DFT results

Crystal	Symmetry	System	Method	V/N [Å^3/atom]
BaO3	Aea2, #41	at 5 GPa	optB88-vdW	16
In2AlAs3	Imm2	-	PET-OMAD-S (machine-learned potential)	26
Ca2Cu2PAs	P-6m2, #187	-	r2SCAN	19
MgZr3Ti2	P4/mmm, #123	-	r2SCAN+SOC	21